Calculated properties

[transition-state theory on optB88-vdW//r2SCAN+rVV10 (no better than guessing on published processes)] clean Ru(0001) vs. methylated amorphous SiO2 as a proxy for SiOCH, with Si-CH3 and OH densities of 2.8 and 1.4 nm⁻², initial uptake of (2,4-dimethylpentadienyl)(ethylcyclopentadienyl)ruthenium after the inhibitor aniline (100 Pa; a full layer wherever it stays), precursor at 10 Pa (remark: r2SCAN+rVV10 missed its lab check on sticking probabilities; first steps on ideal surfaces, not a film's selectivity; one patch of a glass that a learned potential made; the limits are for a further step that takes 1 s or no time; the slab may have a lower form; this approach missed its lab check on selectivity; uptake on Ru(0001) may be too high; uptake on SiOCH is rough): lower limit of log10 of the uptake rate on Ru(0001) over that on SiOCH (150 °C) = 7.4, upper limit of log10 of the uptake rate on Ru(0001) over that on SiOCH (150 °C) = 8.9